Formula  Symmetry  System  Theory  Result  expt.
InCuAl2O4  P-6m2  -1.5% uniaxial strain along [11-20]  r2SCAN  lowest optical-branch frequency at the BZ center (negative for an imaginary mode) 60.82 cm-1  -
B2 WMo  -  under biaxial strain of +1% in the (001) plane  PBEsol  lowest optical-branch frequency at the BZ center (negative for an imaginary mode) 182.2 cm-1  -
mercury calcium germanide Hg<sub>2</sub>CaGe  Fm-3m  -  PBEsol  lowest optical-branch frequency at the BZ center (negative for an imaginary mode) 70.41 cm-1  -
C<sub>9</sub>H<sub>9</sub>ClO<sub>3</sub>  P2<sub>1</sub>  1 GPa  rVV10  lowest optical-branch frequency at the BZ center (negative for an imaginary mode) 35.07 cm-1  -
iron cobalt nickel boride Fe<sub>4</sub>Co<sub>3</sub>NiB<sub>4</sub>  Amm2  -  PET-OMat-S (machine-learned potential)  lowest optical-branch frequency at the BZ center (negative for an imaginary mode) 138.1 cm-1  -
rutile magnesium difluoride  -  -  PBEsol  lowest optical-branch frequency at the BZ center (negative for an imaginary mode) 84.71 cm-1; mean high-frequency relative permittivity 2.040; orientationally averaged refractive index in the long-wavelength limit 1.428; birefringence (n<sub>e</sub> − n<sub>o</sub>) 0.013  electronic permittivity 1.9 (rutile), refractive index 1.38 (at 500 nm), size of the birefringence 0.012 (single crystal, green light, optically positive)
Co-Ni compound Co<sub>3</sub>Ni<sub>4</sub>  C2/m  -  PET-OMat-S (machine-learned potential)  lowest optical-branch frequency at the BZ center (negative for an imaginary mode) 161.8 cm-1  -
Ge<sub>5</sub>S<sub>2</sub>Se<sub>2</sub>Te  R3m  -  PET-OMat-S (machine-learned potential)  lowest optical-branch frequency at the BZ center (negative for an imaginary mode) 37.05 cm-1  -
TiHfCN  P4/mmm  -  PBEsol  lowest optical-branch frequency at the BZ center (negative for an imaginary mode) 226.5 cm-1  -
Fe2NiSn3  Cmmm  -  PET-OMat-S (machine-learned potential)  lowest optical-branch frequency at the BZ center (negative for an imaginary mode) 70.16 cm-1  -
sodium gallium sulfide NaGaS<sub>2</sub>  I-42d  -  PBEsol  lowest optical-branch frequency at the BZ center (negative for an imaginary mode) 87.51 cm-1  -
potassium sodium phosphide K<sub>2</sub>NaP  P6<sub>3</sub>/mmc  -  BLYP+D3(BJ)  lowest optical-branch frequency at the BZ center (negative for an imaginary mode) 74.56 cm-1  -